Simulation summary

[r²SCAN+rVV10] Ba₂LuInSe₅ [Cmc2₁]: bulk over shear modulus = 1.74, longitudinal sound speed = 3.47 km/s, transverse sound speed = 1.98 km/s, mean sound speed = 2.20 km/s, Debye temperature = 213 K, minimum lattice thermal conductivity = 0.44 W/(m K)
[DFT (r2SCAN)] MgThUO₆ [P3̄1c]: nearest neighbours (U–O) = 2.08 Å, nearest neighbours (Mg–O) = 2.10 Å, nearest neighbours (Th–O) = 2.35 Å
[GW (G0W0 from r²SCAN)] Ti₂RuPdSb₂ [I4̄2d]: computed band gap = 0.91 eV
[r²SCAN+rVV10] K4NpS5 [I4/m]: electrons per atom (filled shells, K 3p) = 6.0, band centre from the valence band top (filled shells, K 3p) = -12.63 eV, electrons per atom (filled shells, Np 6d) = 2.7, electrons per atom (filled shells, Np 5f) = 3.9, band centre from the valence band top (filled shells, Np 5f) = -1.04 eV, electrons per atom (filled shells, S 3p) = 4.7
[r²SCAN+rVV10] Rb4NaI5 [R-3m]: distance to the next valence band = 0.02 eV
[DFT (r2SCAN)] La₃Zn₃Si₂ [Cmcm]: resistivity times mean free path along worst axis = 54.3 ×10⁻¹⁶ Ω m²
[DFT (r2SCAN)] SrY₃Al₈ [R3m]: resistivity times mean free path along worst axis = 19.8 ×10⁻¹⁶ Ω m²
[r²SCAN+rVV10] Bi2MgF12 [P-1]: elastic constant (C11) = 49.9 GPa, elastic constant (C12) = 15.2 GPa, elastic constant (C13) = 12.5 GPa, elastic constant (C22) = 69.7 GPa, elastic constant (C23) = 19.5 GPa, elastic constant (C33) = 42.6 GPa